Calculated properties

Calculations on Pd5Al (Pnma) with DFT-PBEsol yield a (1/ρ)(dρ/dT) at 300 K of 0.36 % per K, an electrical resistivity at 77 K of 1.5 micro-ohm cm, an electrical resistivity ρ at 300 K of a 8 nm wire oriented along the most favourable of the three axes of 19 micro-ohm cm, a 300 K current-weighted mean free path of conduction electrons of 15 nm, a Drude scattering time τ at 300 K of 26 fs and an electronic part of the thermal conductivity at 300 K derived from the electrical resistivity via the W–F law of 79 W/mK.

With DFT (r2SCAN), we obtain for orthorhombic Y₂GaP (Cmcm, No. 63) a (1/ρ)(dρ/dT) at 300 K of 0.37 % per K, an electrical resistivity at 77 K of 5.9 micro-ohm cm, an electrical resistivity ρ at 300 K of a 8 nm wire oriented along the most favourable of the three axes of 45 micro-ohm cm, a 300 K current-weighted mean free path of conduction electrons of 7.4 nm, a Drude scattering time τ at 300 K of 14 fs and an electronic part of the thermal conductivity at 300 K derived from the electrical resistivity via the W–F law of 19 W/mK.

Calculations on tetragonal La₂NiSb₄ (P4̄m2, No. 115) with DFT (r2SCAN) yield a (1/ρ)(dρ/dT) at 300 K of 0.35 % per K, an electrical resistivity at 77 K of 7.7 micro-ohm cm, an electrical resistivity ρ at 300 K of a 8 nm wire oriented along the most favourable of the three axes of 41 micro-ohm cm, a 300 K current-weighted mean free path of conduction electrons of 5.2 nm, a Drude scattering time τ at 300 K of 9.7 fs and an electronic part of the thermal conductivity at 300 K derived from the electrical resistivity via the W–F law of 19 W/mK.

Calculations on tetragonal Ti₄N₅ (I4/m, No. 87) with DFT (r2SCAN) yield a (1/ρ)(dρ/dT) at 300 K of 0.41 % per K, an electrical resistivity at 77 K of 10 micro-ohm cm, an electrical resistivity ρ at 300 K of a 8 nm wire oriented along the most favourable of the three axes of 80 micro-ohm cm, a 300 K current-weighted mean free path of conduction electrons of 2.9 nm, a Drude scattering time τ at 300 K of 5.1 fs and an electronic part of the thermal conductivity at 300 K derived from the electrical resistivity via the W–F law of 9.6 W/mK.

Calculations on tetragonal NiRh₄Zn₅ (P4/mmm, No. 123) with DFT (r2SCAN) yield a (1/ρ)(dρ/dT) at 300 K of 0.36 % per K, an electrical resistivity at 77 K of 0.99 micro-ohm cm, an electrical resistivity ρ at 300 K of a 8 nm wire oriented along the most favourable of the three axes of 15 micro-ohm cm, a 300 K current-weighted mean free path of conduction electrons of 18 nm, a Drude scattering time τ at 300 K of 24 fs and an electronic part of the thermal conductivity at 300 K derived from the electrical resistivity via the W–F law of 130 W/mK.

With DFT (r2SCAN), we obtain for orthorhombic LaPdGa (Pnma, No. 62) a (1/ρ)(dρ/dT) at 300 K of 0.34 % per K, an electrical resistivity at 77 K of 17 micro-ohm cm, an electrical resistivity ρ at 300 K of a 8 nm wire oriented along the most favourable of the three axes of 90 micro-ohm cm, a 300 K current-weighted mean free path of conduction electrons of 4.5 nm, a Drude scattering time τ at 300 K of 8.4 fs and an electronic part of the thermal conductivity at 300 K derived from the electrical resistivity via the W–F law of 9.2 W/mK.

Calculations on LuMg₂ Laves phase with DFT (r2SCAN) yield a (1/ρ)(dρ/dT) at 300 K of 0.35 % per K, an electrical resistivity at 77 K of 4.7 micro-ohm cm, an electrical resistivity ρ at 300 K of a 8 nm wire oriented along the most favourable of the three axes of 40 micro-ohm cm, a 300 K current-weighted mean free path of conduction electrons of 6.2 nm, a Drude scattering time τ at 300 K of 12 fs and an electronic part of the thermal conductivity at 300 K derived from the electrical resistivity via the W–F law of 29 W/mK.

Calculations on tetragonal MgRh₄Zn₂Ge (P4/mmm, No. 123) with DFT (r2SCAN) yield a (1/ρ)(dρ/dT) at 300 K of 0.36 % per K, an electrical resistivity at 77 K of 0.67 micro-ohm cm, an electrical resistivity ρ at 300 K of a 8 nm wire oriented along the most favourable of the three axes of 18 micro-ohm cm, a 300 K current-weighted mean free path of conduction electrons of 29 nm, a Drude scattering time τ at 300 K of 35 fs and an electronic part of the thermal conductivity at 300 K derived from the electrical resistivity via the W–F law of 170 W/mK.

With PBEsol+SOC, we obtain for KAu5 (P6/mmm) a (1/ρ)(dρ/dT) at 300 K of 0.34 % per K, an electrical resistivity at 77 K of 2.4 micro-ohm cm, an electrical resistivity ρ at 300 K of a 8 nm wire oriented along the most favourable of the three axes of 21 micro-ohm cm, a 300 K current-weighted mean free path of conduction electrons of 19 nm, a Drude scattering time τ at 300 K of 18 fs and an electronic part of the thermal conductivity at 300 K derived from the electrical resistivity via the W–F law of 69 W/mK.

Calculations on orthorhombic BaIrCuAl₅ (Imm2, No. 44) with PBEsol+SOC yield a (1/ρ)(dρ/dT) at 300 K of 0.37 % per K, an electrical resistivity at 77 K of 2.8 micro-ohm cm, an electrical resistivity ρ at 300 K of a 8 nm wire oriented along the most favourable of the three axes of 26 micro-ohm cm, a 300 K current-weighted mean free path of conduction electrons of 11 nm, a Drude scattering time τ at 300 K of 15 fs and an electronic part of the thermal conductivity at 300 K derived from the electrical resistivity via the W–F law of 39 W/mK.

With DFT (r2SCAN), we obtain for hexagonal Hf₆CoBi₂ (P6̄2m, No. 189) a (1/ρ)(dρ/dT) at 300 K of 0.34 % per K, an electrical resistivity at 77 K of 17 micro-ohm cm, an electrical resistivity ρ at 300 K of a 8 nm wire oriented along the most favourable of the three axes of 41 micro-ohm cm, a 300 K current-weighted mean free path of conduction electrons of 2.8 nm, a Drude scattering time τ at 300 K of 5.6 fs and an electronic part of the thermal conductivity at 300 K derived from the electrical resistivity via the W–F law of 9.1 W/mK.

Calculations on B2 RuGa with DFT (r2SCAN) yield a (1/ρ)(dρ/dT) at 300 K of 0.35 % per K, an electrical resistivity at 77 K of 1.8 micro-ohm cm, an electrical resistivity ρ at 300 K of a 8 nm wire oriented along the most favourable of the three axes of 16 micro-ohm cm, a 300 K current-weighted mean free path of conduction electrons of 6.0 nm, a Drude scattering time τ at 300 K of 8.0 fs and an electronic part of the thermal conductivity at 300 K derived from the electrical resistivity via the W–F law of 70 W/mK.

Calculations on TiTc (Pm-3m) with DFT (r2SCAN) yield a (1/ρ)(dρ/dT) at 300 K of 0.38 % per K, an electrical resistivity at 77 K of 0.95 micro-ohm cm, an electrical resistivity ρ at 300 K of a 8 nm wire oriented along the most favourable of the three axes of 15 micro-ohm cm, a 300 K current-weighted mean free path of conduction electrons of 8.0 nm, a Drude scattering time τ at 300 K of 10 fs and an electronic part of the thermal conductivity at 300 K derived from the electrical resistivity via the W–F law of 90 W/mK.

With DFT (r2SCAN), we obtain for orthorhombic BaRhIn₂ (Cmcm, No. 63) a (1/ρ)(dρ/dT) at 300 K of 0.34 % per K, an electrical resistivity at 77 K of 6.3 micro-ohm cm, an electrical resistivity ρ at 300 K of a 8 nm wire oriented along the most favourable of the three axes of 37 micro-ohm cm, a 300 K current-weighted mean free path of conduction electrons of 7.3 nm, a Drude scattering time τ at 300 K of 11 fs and an electronic part of the thermal conductivity at 300 K derived from the electrical resistivity via the W–F law of 24 W/mK.

Calculations on hexagonal BaSrGa₂Ge₂ (P6₃/mmc, No. 194) with DFT (r2SCAN) yield a (1/ρ)(dρ/dT) at 300 K of 0.34 % per K, an electrical resistivity at 77 K of 30 micro-ohm cm, an electrical resistivity ρ at 300 K of a 8 nm wire oriented along the most favourable of the three axes of 160 micro-ohm cm, a 300 K current-weighted mean free path of conduction electrons of 2.0 nm, a Drude scattering time τ at 300 K of 3.6 fs and an electronic part of the thermal conductivity at 300 K derived from the electrical resistivity via the W–F law of 5.4 W/mK.

With DFT (r2SCAN), we obtain for tetragonal TmCu₂Ge₂ (I4/mmm, No. 139) a (1/ρ)(dρ/dT) at 300 K of 0.35 % per K, an electrical resistivity at 77 K of 2.4 micro-ohm cm, an electrical resistivity ρ at 300 K of a 8 nm wire oriented along the most favourable of the three axes of 36 micro-ohm cm, a 300 K current-weighted mean free path of conduction electrons of 16 nm, a Drude scattering time τ at 300 K of 17 fs and an electronic part of the thermal conductivity at 300 K derived from the electrical resistivity via the W–F law of 55 W/mK.

With DFT (r2SCAN), we obtain for tetragonal SrCoB (P4/nmm, No. 129) a (1/ρ)(dρ/dT) at 300 K of 0.43 % per K, an electrical resistivity at 77 K of 2.1 micro-ohm cm, an electrical resistivity ρ at 300 K of a 8 nm wire oriented along the most favourable of the three axes of 38 micro-ohm cm, a 300 K current-weighted mean free path of conduction electrons of 33 nm, a Drude scattering time τ at 300 K of 75 fs and an electronic part of the thermal conductivity at 300 K derived from the electrical resistivity via the W–F law of 39 W/mK.

Calculations on alpha-tungsten diphosphide with DFT (r2SCAN) yield a (1/ρ)(dρ/dT) at 300 K of 0.40 % per K, an electrical resistivity at 77 K of 5.2 micro-ohm cm, an electrical resistivity ρ at 300 K of a 8 nm wire oriented along the most favourable of the three axes of 40 micro-ohm cm, a 300 K current-weighted mean free path of conduction electrons of 5.7 nm, a Drude scattering time τ at 300 K of 12 fs and an electronic part of the thermal conductivity at 300 K derived from the electrical resistivity via the W–F law of 15 W/mK.

With PBEsol+SOC, we obtain for Sn4P3 (R-3m) a (1/ρ)(dρ/dT) at 300 K of 0.37 % per K, an electrical resistivity at 77 K of 2.7 micro-ohm cm, an electrical resistivity ρ at 300 K of a 8 nm wire oriented along the most favourable of the three axes of 30 micro-ohm cm, a 300 K current-weighted mean free path of conduction electrons of 10 nm, a Drude scattering time τ at 300 K of 11 fs and an electronic part of the thermal conductivity at 300 K derived from the electrical resistivity via the W–F law of 39 W/mK.

Calculations on trigonal dihafnium sulfide (Hf₂S) (P3̄m1, No. 164) with PBEsol+SOC yield a (1/ρ)(dρ/dT) at 300 K of 0.36 % per K, an electrical resistivity at 77 K of 4.1 micro-ohm cm, an electrical resistivity ρ at 300 K of a 8 nm wire oriented along the most favourable of the three axes of 35 micro-ohm cm, a 300 K current-weighted mean free path of conduction electrons of 12 nm, a Drude scattering time τ at 300 K of 19 fs and an electronic part of the thermal conductivity at 300 K derived from the electrical resistivity via the W–F law of 30 W/mK.

Calculations on cubic Tb₄CoCd (F4̄3m, No. 216) with DFT (r2SCAN) yield a (1/ρ)(dρ/dT) at 300 K of 0.34 % per K, an electrical resistivity at 77 K of 34 micro-ohm cm, an electrical resistivity ρ at 300 K of a 8 nm wire oriented along the most favourable of the three axes of 200 micro-ohm cm, a 300 K current-weighted mean free path of conduction electrons of 2.2 nm, a Drude scattering time τ at 300 K of 8.6 fs and an electronic part of the thermal conductivity at 300 K derived from the electrical resistivity via the W–F law of 4.6 W/mK.

Calculations on monoclinic Sc₄As₂PS (P2/m, No. 10) with DFT (r2SCAN) yield a (1/ρ)(dρ/dT) at 300 K of 0.40 % per K, an electrical resistivity at 77 K of 1.4 micro-ohm cm, an electrical resistivity ρ at 300 K of a 8 nm wire oriented along the most favourable of the three axes of 44 micro-ohm cm, a 300 K current-weighted mean free path of conduction electrons of 14 nm, a Drude scattering time τ at 300 K of 20 fs and an electronic part of the thermal conductivity at 300 K derived from the electrical resistivity via the W–F law of 47 W/mK.

Calculations on tetragonal SrIrGe₃ (I4mm, No. 107) with DFT (r2SCAN) yield a (1/ρ)(dρ/dT) at 300 K of 0.36 % per K, an electrical resistivity at 77 K of 4.9 micro-ohm cm, an electrical resistivity ρ at 300 K of a 8 nm wire oriented along the most favourable of the three axes of 34 micro-ohm cm, a 300 K current-weighted mean free path of conduction electrons of 8.1 nm, a Drude scattering time τ at 300 K of 10 fs and an electronic part of the thermal conductivity at 300 K derived from the electrical resistivity via the W–F law of 26 W/mK.

Calculations on cubic Ca₃Cu₄Zn₄ (I4̄3m, No. 217) with DFT (r2SCAN) yield a (1/ρ)(dρ/dT) at 300 K of 0.35 % per K, an electrical resistivity at 77 K of 4.4 micro-ohm cm, an electrical resistivity ρ at 300 K of a 8 nm wire oriented along the most favourable of the three axes of 50 micro-ohm cm, a 300 K current-weighted mean free path of conduction electrons of 10 nm, a Drude scattering time τ at 300 K of 16 fs and an electronic part of the thermal conductivity at 300 K derived from the electrical resistivity via the W–F law of 30 W/mK.